Q: What does revPBE give for CoCl2 in P-3m1, no. 164?
A: The total magnetic moment per atom is 1.00 μ_B/atom.

Task: estimate the AM05 result for Mn2V2O7 in C2/m, no. 12.
Answer: total magnetic moment per atom 0.91 μ_B/atom

Q: What does DFT-PBEsol give for the (110) RuFe2Ni surface in P4/mmm, no. 123 (t_film = 8.4 Å)?
A: The total magnetic moment per atom is 1.74 μ_B/atom.

Task: estimate the DFT-r2SCAN result for the (010) Fe3CoPdNi surface in Amm2, no. 38 (t_film = 3.6 Å).
Answer: total magnetic moment per atom 2.05 μ_B/atom

Task: estimate the DFT-PBEsol result for a (111) film of Fe (roughly 7 Å in thickness, outermost Fe sites occupied by Co).
Answer: total magnetic moment per atom 2.35 μ_B/atom

Q: What does DFT-PBE give for Fe3Co2Ni in Cmmm?
A: The total magnetic moment per atom is 2.05 μ_B/atom.

Q: What does rev-vdW-DF2 give for a sheet of ordered FeSe0.5Te0.5 in P4mm, no. 99 (1-layer-thick film)?
A: The total magnetic moment per atom is 0.90 μ_B/atom.

Task: estimate the DFT-PBEsol result for Mn3CoPt2Ni2 in C2/m, no. 12.
Answer: total magnetic moment per atom 1.62 μ_B/atom